Crystal; Symmetry; System; Method; Remark; 300 K emission peak width (FWHM) for capture of a CBM electron by the 0 charge state [eV]
3C-silicon carbide; #216; Si-site Fe; DD-RSH-CAM; this method missed its lab check on levels; 0.37